{"formula": "monoclinic ordered CaAl₁.₅In₀.₅O₄", "sg": "Pm", "xc": "r²SCAN", "formation enthalpy [eV per atom]": -2.99}
{"formula": "hexagonal MoNb₄N₅", "sg": "P6̄m2", "xc": "r²SCAN", "basal-plane resistivity due to electron-phonon scattering at 300 K [uOhm cm]": 43.83, "phonon contribution to the c-axis resistivity at 300 K [uOhm cm]": 58.98, "EPC constant λ": 0.614, "electron mean free path at 300 K [nm]": 8.802}
{"formula": "tetragonal TaRhNi₂", "sg": "I4/mmm", "xc": "r²SCAN", "cell parameter a [Å]": 3.698, "cell parameter along the c axis [Å]": 7.536, "ρ [g/cm3]": 12.93, "⟨dNN⟩ [Å]": 2.615}
{"formula": "Na2LiNbS4", "sg": "P-42m", "xc": "r²SCAN", "remark": "doubtful", "hole effective mass (harmonic mean over directions) [m0]": 3.563}
{"formula": "orthorhombic Mg₂Cd₃ZnS₆", "sg": "C222", "xc": "DFT-LDA", "cell volume per atom [Å³ per atom]": 22.7}
{"formula": "CoSnSi", "sg": "F-43m", "xc": "HSE", "average DOS within approximately ±0.2 eV of the Fermi level [states/eV per atom]": 0.330, "avg. Fermi velocity vF [10⁵ m/s]": 8.752}
{"formula": "tetragonal CsSrP", "sg": "P4/nmm", "xc": "GGA-PBEsol", "softest optical mode frequency at q = 0 (negative if unstable) [cm⁻¹]": 32.32, "average high-frequency dielectric constant": 6.144, "isotropically averaged refractive index n(λ → ∞)": 2.479}
{"formula": "trigonal ZrTaSnS₆", "sg": "P3m1", "case": "under an applied pressure of 3 GPa", "xc": "r2SCAN+D3(BJ)", "volumetric change [%]": -6.633}
{"formula": "monoclinic RbKAuP", "sg": "P2₁/m", "xc": "PET-OMAD-S (machine-learned potential)", "cell volume per atom [Å³ per atom]": 28.7}
{"formula": "rhombohedral SrLa₂HfO₆", "sg": "R3", "xc": "GGA-PBEsol", "Debye temperature ΘD from the average sound velocity [K]": 354.5}
{"formula": "rhombohedral palladium silicide", "sg": "R3̄m", "xc": "GGA-PBEsol", "⟨ρλ⟩ (orientational average) [10⁻¹⁶ Ω m²]": 12.86, "ρ0λ within the basal plane [10⁻¹⁶ Ω m²]": 12.46, "ρ0λ along c [10⁻¹⁶ Ω m²]": 13.75, "E − E(P6̄2m) [meV atom⁻¹]": 100.2, "Poisson's ratio from the Hill-averaged bulk and shear moduli": 0.344, "longitudinal sound speed in the polycrystalline material [km s⁻¹]": 5.338}
{"formula": "tetragonal BaRhSi₃", "sg": "I4mm", "xc": "GGA-PBEsol", "average DOS within approximately ±0.2 eV of the Fermi level [states/eV per atom]": 0.367, "polycrystalline shear modulus in the Voigt-Reuss-Hill approximation [GPa]": 54.15, "VRH-averaged elastic modulus E [GPa]": 138.0, "single-crystal elastic constant C11 [GPa]": 162.2, "single-crystal elastic constant C12 [GPa]": 68.32, "single-crystal elastic constant C13 [GPa]": 72.15}
{"formula": "trigonal BaSr₂ZnSi₂O₈", "sg": "P3̄m1", "xc": "CAM-B3LYP", "B0 [GPa]": 113}
{"formula": "tetragonal Rh₃Ga₂Al", "sg": "P4/mmm", "xc": "PET-OMat-S (machine-learned potential)", "remark": "without LO-TO splitting", "maximum zone-center phonon frequency (no LO-TO splitting) [cm⁻¹]": 323}
{"formula": "Sr2SH2", "sg": "I4/mmm", "xc": "PET-MAD-S 1.6+D3(BJ) (machine-learned potential)", "B0 [GPa]": 51}
{"formula": "tetragonal Hf₄RhAg", "sg": "P4/mmm", "xc": "GGA-PBEsol", "cell volume per atom [Å³ per atom]": 19.1}
{"formula": "tetragonal Ca₂GaSbO₆", "sg": "I4/m", "xc": "mBEEF", "remark": "doubtful", "hole effective mass (harmonic mean over directions) [m0]": 1.681}
{"formula": "Ta2TiAl9", "sg": "Fmmm", "xc": "HSE", "remark": "doubtful: it includes the strain energy of another functional's geometry", "formation enthalpy [eV per atom]": -0.42}
{"formula": "monoclinic CaMgAg₂", "sg": "C2/m", "xc": "DFT-LDA", "average DOS within approximately ±0.4 eV of the Fermi level [states/eV per atom]": 0.478}
{"formula": "monoclinic NiPdAg₂O₄", "sg": "P2/m", "case": "(001) plane strained biaxially by -1%", "xc": "r²SCAN", "longest Ag–neighbour distance in the first coordination sphere [Å]": 2.172, "lattice strain Δd/d0 of the (001) planes [%]": 1.016}
{"formula": "CrGeS2", "sg": "R-3m", "xc": "r²SCAN", "remark": "not the ground state", "formation enthalpy [eV per atom]": -0.53}
{"formula": "tetragonal LaMgPd₂Zn", "sg": "I4̄m2", "xc": "SCAN+rVV10", "average DOS within approximately ±0.2 eV of the Fermi level [states/eV per atom]": 0.457}
{"formula": "orthorhombic Hf₂BC", "sg": "Amm2", "xc": "r2SCAN+SOC", "cell volume per atom [Å³ per atom]": 12.1}
{"formula": "NaHS", "sg": "P21/m", "xc": "r²SCAN", "cell volume per atom [Å³ per atom]": 17.0}